Simulation summary

formula & space group & system & functional & remark & result \\
\hline
NbW$_{2}$MoS$_{8}$ & P$\bar{6}$m2, #187 & neutral Nb self-interstitial, 36-atom supercell, elemental reference states & PET-OMat-S (machine-learned potential) & doubtful: it includes the strain energy of another functional's geometry & energy of formation 1.35 eV \\
B6P & R-3m & (10-11) surface, 9.5 Å film & PBE & - & surface energy 3.24 J/m² \\
LiFeAs & P4/nmm, #129 & (100) surface plane, 5.7 Å slab & vdW-DF-C09 & - & magnetic moment 0.57 μ_B/atom \\
Si3GeN4O2 & P1 & - & HSE06@PBE & - & computed band gap E$_{g}$ 5.88 eV \\
ScSb$_{3}$Se$_{2}$Te$_{4}$ & - & substitutional Ti impurity at the Sb site (site 2 of 3) in a sheet, substitution level 1/6 & WC & doubtful & workfunction 4.24 eV \\
Sn$_{2}$S$_{3}$Te & R$\bar{3}$m, #166 & substitutional P impurity at the S site, substitution level 1/12 & MACE-MPA-0 (machine-learned potential) & - & substitutional energy 1.46 eV \\
MgHgZnTe$_{3}$ & P3m1, #156 & neutral Hg vacancy defect, periodic cell with 24 atoms & PBEsol & doubtful: the moment doesn't fit the electron count, so bands are partly filled on this k-mesh & computed widest band gap in the vicinity of the Fermi level 0.705 eV; computed electronic gap between occupied and empty levels 0.000 eV \\
CuAgBr2 & P-4m2 & - & PET-MAD-S 1.6 (machine-learned potential) & doubtful: the cell and its end members may not have kept one structure & energy relative to the composition-weighted average of AgBr and CuBr in their F$\bar{4}$3m forms 4.074 meV per atom \\
FeB-type TiSi & Pnma & (010) surface, 7.3 Å film & PBEsol & doubtful: it includes the strain energy of another functional's geometry & surface energy 2.16 J/m² \\
SiSn & Imm2, #44 & - & r²SCAN & - & lattice parameter a 4.212 Å; b-axis lattice constant 4.258 Å; lattice parameter c 18.11 Å \\
GeSnO$_{4}$ & Cmmm, #65 & (010) surface plane, 13.3 Å slab & vdW-DF & - & ionization potential (IP) 7.48 eV \\
Li$_{4}$CaCdGe$_{2}$ & R$\bar{3}$m, #166 & substitutional Sc impurity at the Ca site, substitution level 1/4 & r²SCAN & - & N(E) within ~0.4 eV of E$_{F}$ 0.240 states/eV per atom \\
Heusler TiRu$_{2}$Al & Fm$\bar{3}$m, #225 & substitutional Si impurity at the Al site, substitution level 1/8 & LDA & doubtful & N(E) within ~0.4 eV of E$_{F}$ 0.657 states/eV per atom \\
Pt$_{4}$GeSi$_{3}$ & Pm, #6 & substitutional Sb impurity at the Si site (site 2 of 3), substitution level 1/12 & PET-OMAD-S (machine-learned potential) & - & substitutional energy 1.17 eV \\
PtPdGeSi & Pmn2$_{1}$, #31 & neutral N interstitial, 32-atom supercell, elemental reference states & PET-OMAD-S (machine-learned potential) & - & energy of formation 1.85 eV \\
In2GaAs2Sb & Imm2 & (010) surface, 12.9 Å film & r²SCAN & - & conduction band minimum below the vacuum level 3.92 eV \\
Pt$_{8}$Si$_{3}$Ge & P4/mmm, #123 & - & PBE & - & formation energy from the elements -0.63 eV atom⁻¹ \\
Sn$_{4}$Si$_{3}$GeO$_{16}$ & Pmm2, #25 & - & LDA & doubtful: it includes the strain energy of another functional's geometry & energy relative to the composition-weighted average of SnGeO$_{4}$ and SnSiO$_{4}$ in their I41md forms 4.858 meV per atom \\
HfZrO4 & Pmmn & - & PBE & - & V/N 11.4 Å³ per atom \\
Pt$_{4}$O$_{4}$SeS$_{3}$ & P3m1, #156 & - & rVV10 & - & computed band gap E$_{g}$ 0.49 eV \\
LaYAg2W4O16 & C2 & - & r²SCAN & doubtful: it includes the strain energy of another functional's geometry & energy relative to the composition-weighted average of LaAgW$_{2}$O$_{8}$ and YAgW$_{2}$O$_{8}$ in their C2/m forms 5.466 meV per atom \\
ZrBr$_{3}$ & P6$_{3}$/mcm, #193 & substitutional Ti impurity at the Zr site, doped with 25% titanium & LDA & doubtful & M$_{tot}$ per cell 0.696 μB; largest atomic spin magnetic moment 0.590 μB \\
CsCd$_{4}$P$_{3}$ & R$\bar{3}$m, #166 & (11$\bar{2}$0) surface plane, 4.3 Å slab & r²SCAN & - & conduction band minimum below the vacuum level 1.99 eV \\
GaAlN2 & - & (11-20) film, about 8 Å thick, with Y for the outermost Al & LDA & - & ionization potential (IP) 4.08 eV \\
CoPtNi & P3m1, #156 & (11$\bar{2}$0) surface plane, 5.3 Å slab & SevenNet-l3i5 (machine-learned potential) & - & surface energy 1.90 J/m² \\
Mn$_{3}$Ge & Pm$\bar{3}$m, #221 & (111) surface plane, 6.2 Å slab & PBEsol & - & mean nearest-neighbor separation 2.473 Å; slab thickness between the outermost nuclei 4.428 Å; shortest interatomic distance 2.455 Å \\
Hg5Se2Te3 & Imm2 & (100) surface, 4.6 Å film & PBE & - & surface energy 0.08 J/m² \\
TaNb & P21/m & (100) surface, 5.6 Å film & PBEsol & - & workfunction 3.95 eV \\
In$_{2}$Al$_{2}$N$_{3}$P & Pmm2, #25 & substitutional Zn impurity at the Al site (next to 2 N), substitution level 1/8 & SevenNet-0 (machine-learned potential) & - & substitutional energy 1.39 eV \\
PdNiBi$_{2}$ & P$\bar{3}$m1, #164 & - & PBEsol & - & lowest Γ-point phonon frequency excluding acoustic modes (imaginary reported as negative) 94.93 cm-1 \\
Sc$_{3}$InAlN$_{5}$ & I4mm, #107 & (110) surface plane, 8.9 Å slab & PBEsol & - & conduction band minimum below the vacuum level 3.04 eV \\
InGa$_{2}$As$_{3}$ & I$\bar{4}$m2, #119 & - & PBEsol & - & V/N 24.4 Å³ per atom \\